## monoclinic ZrO2 (P21/c), F on O's site next to a vacancy of O, charge 0, spin 1/2, on the O site with 4 Zr at a mean 2.21 Å and the O site with 3 Zr at a mean 2.09 Å, about C1 symmetry, nucleus: Zr with 6 O at 2.09 to 2.26 Å, 3.34 Å from the atom with the most spin
HSE06 hybrid DFT results
remark: hardly checked against measurements for such a metal; much of the isotropic part may be the PAW potential's error; the isotropic part is numerically unsure by about 3 MHz; the orbital term is left out, and may be large; the isotropic part lacks core polarization
⁹¹Zr isotropic hyperfine coupling constant: 23.3 MHz